DFT results

compound  space group  case  theory  remark  electronic density of states near the Fermi level (within about 0.4 eV) [states/eV per atom]
tantalum tungsten carbide (TaWC)  P3m1  Si(C), 1 in 9  r2SCAN  -  0.340
ReMoS3Se  Pm  Cl(S) (site 3 of 6), 16.7% Cl  rev-vdW-DF2  -  0.416
intermetallic PtIn2  Fm-3m  -  PBE  -  0.377
PbSiGe2  P3m1  neutral V(Ge) (next to 1 Pb and 3 Si), 32-atom cell  LAK  -  0.259
intermetallic Ba2Mg3Hf2Co2  P2/m  -  PBE  -  0.831
AlB2-type HfB2  -  Al(B), under +1.6% of biaxial strain in the (0001) plane, 1 in 16  PBE  -  0.089
intermetallic Zr2Ag  I4/mmm  neutral V(Ag), 27-atom cell  PBE  doubtful: the k-mesh, or the interpolation on it, may be too coarse  0.734
tungsten nitride (WN)  P63/mmc  -  LAK  -  0.389
intermetallic TiNb2Al9  C2/m  -  PBEsol  -  0.270
Pt6GaBi  P4/mmm  Zn substituting for Ga, 1 in 4  PBE  -  0.522
niobium molybdenum selenide (NbMoSe4)  P-3m1  -  vdW-DF-cx  doubtful  0.387
hafnium titanium silicide (HfTiSi4)  Amm2  Al(Si) (site 3 of 4), 5% Al  PBE  -  0.272